| crystal | system | method | remark | result |
|---|---|---|---|---|
| reaction Hf(cyclo[CCHCHCHCH])* → Hf* + cyclo[CCHCHCHCH]* on Hf/N-terminated HfN(100) | - | rev-vdW-DF2 | this method puts whole depositions too far uphill; the program warned about an electronic state | reaction energy (each species adsorbed separately) 1.50 eV |
| Al(CH3)2F* → Al(CH3)F* + CH3* on Al/Ni-terminated NiAl(110) | - | RPBE//rev-vdW-DF2 | this method puts whole depositions too far uphill | reaction energy (each species adsorbed separately) 0.22 eV |
| the reaction CH2OH* → HCHO* + H* on Al-terminated θ-CuAl2(001) | - | RPBE//rev-vdW-DF2 | not checked against measurements | reaction energy (each species adsorbed separately) -0.92 eV |
| reaction Ru(dmbd)(CO)3* + O* → Ru(CH3C(CH2)C(CH2)CH2)(CO)3* + OH* on Ru(10-15) | dmbd: 2,3-dimethylbutadiene | RPBE//rev-vdW-DF2 | this method puts whole depositions too far uphill | reaction energy (each species adsorbed separately) 0.03 eV |
| a-InGaZnO4 with a surface OH coverage of 6.9 per nm² | reaction HfCl4 → HfCl3* + Cl* at a full inhibitor layer of aniline (bound by aniline + OH* → C6H6N* + H2O; 4.3 per nm²), surface cell area 1.16 nm² | rev-vdW-DF2//r2SCAN+rVV10 | not checked against measurements; one patch of a glass that a learned potential made; the slab has a lower form | reaction energy (from the separated reactants to the adsorbed products) 0.46 eV |
| AlN(10-10) passivated with NH2 on Al and H on N, one on each top-layer atom | reaction N-H* + AlMe2(OiPr) → N-AlMe(OiPr)* + CH4 (first ligand exchange), 0.93 nm² supercell | rev-vdW-DF2//r2SCAN+rVV10 | not checked against measurements; other bonds change too | reaction energy (from the separated reactants to the separated products) -2.22 eV; reaction energy (from the separated reactants to the adsorbed products, before desorption) -2.41 eV; desorption energy of the gaseous product 0.19 eV |
| the reaction IrCl(CO)3* + AlH2* → Ir(CO)3* + AlH2Cl* on Ir(111) | - | optB88-vdW//rev-vdW-DF2 | this method puts whole depositions too far uphill; a bond is so stretched that an adsorbate may be little more than its pieces | reaction energy (each species adsorbed separately) -1.23 eV |
| the reaction HN(CH3)2* → N(CH3)2* + H* on Si-terminated TaSi2(10-12) | - | optB88-vdW//rev-vdW-DF2 | not checked against measurements | reaction energy (each species adsorbed separately) -0.44 eV |
| Si2Cl6(ads) → SiCl2SiCl3(ads) + Cl(ads) on Si-terminated CoSi2(111) | - | rev-vdW-DF2 | not checked against measurements | reaction energy (each species adsorbed separately) -0.92 eV |
| amorphous Si3N4 with 4.3 NH2 and 4.3 NH per nm² | reaction C2H5S2* + H* → ethanedithiol at a full inhibitor layer of 1,2-ethanedithiol (bound by ethanedithiol + NH2* → C2H5S2* + NH3; 3.4 per nm²), 1.16 nm² cell | HSE06-D3(BJ)//r2SCAN+rVV10 | r2SCAN+rVV10 missed its lab check on layers' densities and losses; its edge-sharing tetrahedra may be unusually reactive; one patch of a glass that a learned potential made; the reference surface relaxed to a lower form; the slab has a lower form | reaction energy (to the separated products) 3.74 eV |
| MoF5* dissociation to MoF4* + F* at the (321) surface of molybdenum | - | RPBE//rev-vdW-DF2 | this method puts whole depositions too far uphill | reaction energy (each species adsorbed separately) -1.40 eV |
| methylated amorphous SiO2 as a model for SiOCH, with 2.8 Si–CH3 nm⁻² and 1.4 OH nm⁻² | reaction SiMe3(NHSiMe3) → hmds* + H* (by N-H scission, opening one of the surface's Si-O bonds; SiMe3(NHSiMe3) = hexamethyldisilazane), surface cell area 1.45 nm² | HSE06-D3(BJ)//r2SCAN+rVV10 | not checked against measurements; one patch of a glass that a learned potential made; the slab may have a lower form | reaction energy (from the separated reactants to the adsorbed products) 0.86 eV |
| reaction Ni(tmeda)Cl2* + SiI3* → Ni(tmeda)Cl* + SiClI3* on Ni/Si-terminated NiSi(111) | tmeda: tetramethylethylenediamine | RPBE//rev-vdW-DF2 | this method puts whole depositions too far uphill | reaction energy (each species adsorbed separately) -0.35 eV |
| surface step cyclo[CH(SiH2)CHCHCHCH]* → cyclo[CH(SiH)CHCHCHCH]* + H* on the Si-terminated C54-TiSi2(111) surface | - | rev-vdW-DF2 | not checked against measurements | reaction energy (each species adsorbed separately) -0.30 eV |
| otherwise clean Si(001)-2×1, with one P atom in the nearest like top site that isn't bonded to the site | reaction PH2* → PH* + H* (decomposition of an adsorbed fragment; the group's H moves to a surface Si atom that is two bonds from its site, and its P atom bonds to a surface Si atom that is bonded to its site) at the two atoms of one dimer (Si-PH2 and Si-H), 2.36 nm² cell | rev-vdW-DF2//r2SCAN+rVV10 | not checked against measurements; a bare dimer is flat rather than buckled in some state; its electronic state is in doubt | reaction energy 0.04 eV |
| otherwise H-passivated Ge(001)-2×1 surface | reaction SiH3* → SiH* + H2(g) (elimination from an adsorbed fragment; the group's H leaves with one of its own H atoms) at the two atoms of one dimer (Ge-SiH3 and Ge-H), 2.56 nm² supercell | rev-vdW-DF2//r2SCAN+rVV10 | not checked against measurements | reaction energy (to the separated products) 1.75 eV; reaction energy (to the adsorbed products, before desorption) 1.71 eV; desorption energy of the gaseous product 0.04 eV |
| the reaction (CH3)3CNH2* → CH3C(CH2)(CH3)NH2* + H* on Rh(111) | - | optB88-vdW//rev-vdW-DF2 | not checked against measurements | reaction energy (each species adsorbed separately) 0.07 eV |
| bare W(110) | reaction Hf(NMe2)4 → C8H23HfN4* + H* (by C-H scission; Hf(NMe2)4 = tetrakis(dimethylamido)hafnium) at a full inhibitor layer of butanethiol (bound by BuSH → C4H9* + S* + ½ H2; 2.7 per nm²), less one molecule per cell,, 1.48 nm² cell | rev-vdW-DF2//r2SCAN+rVV10 | not checked against measurements | reaction energy (from the separated reactants to the adsorbed products) -1.06 eV |
| SiCH3(a) + H(a) → CH4(a) + Si(a) on Co(0001) | - | optB88-vdW//rev-vdW-DF2 | not checked against measurements | reaction energy (each species adsorbed separately) 0.67 eV |
| breakdown of surface-bound SiH3SiH2 to adsorbed SiH3 and SiH2 fragments on (010)-oriented ScSi (Sc/Si surface termination, unit cell edges c < a < b) | - | r2SCAN+rVV10//rev-vdW-DF2 | not checked against measurements; the program warned about an electronic state | reaction energy (each species adsorbed separately) -0.05 eV |
| H-passivated Si(001)-2×1, except at the reaction site, with a single subsurface C atom just below that site | reaction Cl* + H* → HCl(g) (recombinative desorption) at the two atoms of one dimer (Si-Cl and Si-H), 2.36 nm² supercell | HSE06-D3(BJ)//r2SCAN+rVV10 | not checked against measurements | reaction energy (to the separated products) 3.16 eV; reaction energy (to the adsorbed products, before desorption) 2.83 eV; desorption energy of the gaseous product 0.33 eV |
| amorphous Al2O3 with 7.2 OH per nm² | reaction Hf(NEtMe)4 → Hf(NEtMe)3* + NEtMe* (Hf(NEtMe)4 = tetrakis(ethylmethylamido)hafnium), 2.22 nm² cell | r2SCAN+rVV10 | not checked against measurements; one patch of a glass that a learned potential made; the slab has a lower form | reaction energy (from the separated reactants to the adsorbed products, with the surface annealed) -1.42 eV |
| bond scission of adsorbed Ru(C2H4)F4 that gives RuF4* and C2H4* on the Al-terminated (100) surface of RuAl | - | r2SCAN+rVV10//rev-vdW-DF2 | this method puts whole depositions too far uphill | reaction energy (each species adsorbed separately) 0.56 eV |
| step in which adsorbed CH3CH2OH and adsorbed Cl react to give adsorbed CH3CH2O and adsorbed HCl on Ni(111) | - | rev-vdW-DF2 | not checked against measurements | reaction energy (each species adsorbed separately) 1.06 eV |